[RPBE on r2SCAN geometries] chlorinated monoclinic HfO2(-111), with 2.3 terminal Cl and 6.9 bridging Cl per nm², recoil ejection of Cl from the surface, kick 50° from the outward normal at a random open azimuth to the Cl atom, which has 1 Cl-Hf bond to the surface and is outermost, 1.31 nm² cell at 0 K (remark: not checked against measurements): unrelaxed removal energy of neutral Cl (all atoms fixed) = 4.73 eV